Calculations on breakdown of Ir(CH<sub>2</sub>CHCH)(CO)<sub>3</sub> already adsorbed on Al/Ir-terminated IrAl(110) into Ir(CO)<sub>3</sub>* and CH<sub>2</sub>CHCH* with optB88-vdW//rev-vdW-DF2 (remark: this method puts whole depositions too far uphill) yield a reaction energy at infinite separation of the adsorbed species of -0.34 eV.

Calculations on *SiH<sub>2</sub> → *SiH + *H on t-MoSi<sub>2</sub>(112) (tetragonal phase, Si-terminated) with RPBE//rev-vdW-DF2 (remark: not checked against measurements; the surface itself rearranges) yield a reaction energy at infinite separation of the adsorbed species of -0.25 eV.

Calculations on the decomposition of surface-bound Al(CH<sub>3</sub>O)(CH<sub>3</sub>) to surface-bound Al(CH<sub>3</sub>) and CH<sub>3</sub>O on aluminum-terminated Al<sub>3</sub>Ta(110) with rev-vdW-DF2 (remark: this method puts whole depositions too far uphill) yield a reaction energy at infinite separation of the adsorbed species of 0.65 eV.

With optB88-vdW//rev-vdW-DF2, we obtain for OH* → H* + O* on Ru(0001) (remark: not checked against measurements) a reaction energy at infinite separation of the adsorbed species of -0.70 eV.

With RPBE//rev-vdW-DF2, we obtain for the elementary step CH<sub>3</sub>CH(ad) → CH<sub>3</sub>(ad) + CH(ad) on HfSi(210) terminated by Si atoms (axis order b < c < a) (remark: not checked against measurements) a reaction energy at infinite separation of the adsorbed species of 0.64 eV.

Calculations on the reaction Cl* + H* → HCl(g) (recombinative desorption) at the two atoms of one dimer (Si-Cl and Si-H) on otherwise H-covered Si(001)-2×1, with one As atom in the nearest like top site that isn't bonded to the site (no H on As, 2.36 nm² cell) with r2SCAN+rVV10 (remark: not checked against measurements) yield a reaction energy ΔE<sub>r</sub> to the isolated products of 3.05 eV, a reaction energy to the adsorbed products, before desorption of 2.74 eV and a desorption energy of the gaseous product of 0.31 eV.

Calculations on H<sub>2</sub>* → 2 H* on (CH<sub>3</sub>)<sub>3</sub>CN-precovered Mo(110) (1.7 (CH<sub>3</sub>)<sub>3</sub>CN/nm²) (1.75 nm² cell) with optB88-vdW//rev-vdW-DF2 (remark: not checked against measurements) yield a reaction energy at infinite separation of the adsorbed species of -1.11 eV.

Calculations on AlBr<sub>2</sub>Cl(a) → AlBrCl(a) + Br(a) on Al<sub>3</sub>Sc(111)-Al/Sc with r2SCAN+rVV10//rev-vdW-DF2 (remark: this method puts whole depositions too far uphill) yield a reaction energy at infinite separation of the adsorbed species of -0.23 eV.

With rev-vdW-DF2//r2SCAN+rVV10, we obtain for the reaction SiH3Cl(g) → SiH3* + Cl* (dissociative adsorption; the two halves go to facing atoms of two dimer rows) at whichever two nearby dimer atoms give the lowest path (bare Si and bare Si) on 2×1-reconstructed clean Si(001) (2.36 nm² cell) (remark: not checked against measurements; a state with two lone dangling bonds may have a lower, spin-polarized form) a reaction energy relative to the separated reactants of -1.69 eV.

Calculations on the reaction AlH(N(CH3)3)* → Al(N(CH3)3)* + H* on Al-terminated γ-TiAl(110) with r2SCAN+rVV10//rev-vdW-DF2 (remark: this method puts whole depositions too far uphill; the slab's lower magnetic state isn't used) yield a reaction energy at infinite separation of the adsorbed species of -0.37 eV.

With optB88-vdW//rev-vdW-DF2, we obtain for the reaction SiHCH3* → CH3* + SiH* on Si/Ti-terminated C54-TiSi2(131) (axes a < b < c) (remark: not checked against measurements) a reaction energy at infinite separation of the adsorbed species of 0.22 eV.

Calculations on the reaction 2 As (top layer) → As2(g) + a dimer vacancy (desorption of a group V dimer) at the two atoms of one dimer (bare As and bare As) on clean InAs(001) with the β2(2×4) reconstruction (the dimer is a top one, 2.96 nm² cell) with RPBE//r2SCAN+rVV10 (remark: not checked against measurements; for the first to leave a perfect terrace) yield a reaction energy ΔE<sub>r</sub> to the isolated products of 1.95 eV.

With rev-vdW-DF2, we obtain for dissociation of adsorbed CH into C* and H* on Co(0001) (remark: not checked against measurements) a reaction energy at infinite separation of the adsorbed species of 0.28 eV.

Calculations on the reaction IrO* → Ir* + O* on Ir(111) with r2SCAN+rVV10//rev-vdW-DF2 (remark: this method puts whole depositions too far uphill) yield a reaction energy at infinite separation of the adsorbed species of 1.01 eV.

With r2SCAN+rVV10//rev-vdW-DF2, we obtain for the reaction Ti(N(CH3)2)2(NH2)* → Ti(N(CH3)2)2* + NH2* on N/Ti-terminated TiN(100) (remark: this method puts whole depositions too far uphill) a reaction energy at infinite separation of the adsorbed species of 0.97 eV.

With r2SCAN+rVV10//rev-vdW-DF2, we obtain for the reaction NbBr<sub>5</sub>* + Si* → NbBr<sub>4</sub>* + SiBr* on Si-terminated NbSi<sub>2</sub>(10-12) (remark: this method puts whole depositions too far uphill) a reaction energy at infinite separation of the adsorbed species of -0.91 eV.